Calculated properties

compound; space group; theory; result
P3 Pr1 Zn3; P6₃/mmc; r²SCAN; "valence-band hole effective mass within the ab plane 0.37 m0; c-axis hole effective mass 0.69 m0"
Co1 Cu1 La4; P2₁/m; r²SCAN; E_f -0.03 eV/atom
Fe1 Mg1 Rh1; P4/nmm; r²SCAN; "elastic shear modulus 65.4 GPa; Young's modulus 159 GPa; Poisson's ratio ν 0.22; density 6.75 g/cc; bulk modulus 90.3 GPa; universal anisotropy index A^U 0.90"
CaAgSnTe3; P21/m; r2SCAN+rVV10; "⟨q_Bader⟩(Ag) 0.02 e; ⟨q_Bader⟩(Ca) 1.47 e; ⟨q_Bader⟩(Sn) 0.80 e; ⟨q_Bader⟩(Te) -0.76 e"
VWB3; Cmcm; r²SCAN; "ħω_p (intraband, unscreened) 5.22 eV; minimum principal-axis bare plasma energy ħω_p,min 4.16 eV; plasmonic FOM (−Re ε/Im ε) at 633 nm 0.40; solar absorptivity of the opaque material 35 %; visible light transmittance of a 10 nm film 25 %; width of the photon-energy range with hyperbolic dispersion 0.00 eV"
Mg2ZrSnO6; R3; r²SCAN; "effective mass of electrons in the (001) plane 0.51 m0; effective electron mass in the c direction 0.70 m0"
Al3 Mo1 Pd12; P4/mmm; r²SCAN; "Mo 4d orbital occupancy per atom 5.0; occupied Mo 4d band centre relative to E_F -3.11 eV; Pd 4d orbital occupancy per atom 9.3; occupied Pd 4d band centre relative to E_F -3.02 eV; Al 3p orbital occupancy per atom 1.9; occupied Al 3p band centre relative to E_F -3.90 eV"
Fe1 Mg14 O16 Zn1; P4/mmm; r2SCAN+U; "Zn 3d orbital occupancy per atom 9.9; normalized first moment of the occupied Zn 3d projected density of states about the VBM -5.86 eV; Fe 3d orbital occupancy per atom 6.2; normalized first moment of the occupied Fe 3d projected density of states about the VBM -3.36 eV; O 2p orbital occupancy per atom 5.5; normalized first moment of the occupied O 2p projected density of states about the VBM -3.83 eV"